* PdAu3Al in C2/m: GGA-PBEsol average DOS within approximately ±0.2 eV of the Fermi level 0.289 states/eV per atom, Hill-averaged shear modulus GH 34.64 GPa, E_VRH 96.98 GPa, VRH Poisson's ratio 0.400, aggregate compressional wave velocity VP 3.715 km/s, vt (polycrystal) 1.518 km/s